| Compound | Space group | System | Theory | Remark | Result |
|---|---|---|---|---|---|
| pyrophyllite dehydroxylate (Al2Si4O11) | - | - | r²SCAN+rVV10 | - | nearest neighbours (Si–O) 1.61 Å; nearest neighbours (Al–O) 1.67 Å |
| AuSeO3 | #2 | vacant O site, site 2i at 0.27 0.66 0.46, in equilibrium with the phases into which the crystal would decompose | r²SCAN+rVV10 with HSE06 band edges | further charges may be stable | formation energy with Fermi level in mid gap 0.95 eV |
| CuV2O6 | P-1 | neutral V vacancy, V-rich | r2SCAN | - | unrelaxed formation energy 16.58 eV; change of net moment -1 μB |
| MgCu2-type ScFe2 (110) surface | - | terminated by half a layer of Fe over ScFe | r2SCAN | - | work function 3.77 eV |